First-principles data

At the HSE06 at r2SCAN's lattice level, antisite C on the Si sublattice neighboring a H interstitial defect (C_Si–H_i) in 3C-carborundum (F-43m, cubic) (3C polytype, charge +1, C3v symmetry) shows a smallest bond length r(H–C) at the defect centre (90-site cell, one-point Brillouin-zone sampling) of 1.083 Å and an average distance between the defect C atom and 3 neighboring C atoms (90-site supercell, single k-point) of 1.532 Å.